| Formula | Symmetry | Case | Functional | Calculated direct band gap [eV] | experiment |
|---|---|---|---|---|---|
| SiC7 | P-43m | +0.8% biaxial strain in the (001) plane | GFN1-xTB (tight binding) | 4.401 | - |
| Ge4SSe3 | Pm | -0.5% [010] uniaxial strain | HSE06@PBE | 1.557 | - |
| Li2TaSbO6 | R3 | at a pressure of 9 GPa | SCAN | 4.032 | - |
| alpha-bismuth(III) selenide | - | +2% (0001) biaxial strain | PBE0 | 0.956 | unstrained Bi2Se3 (tetradymite, R-3m): band gap = 0.27 eV (298 K) |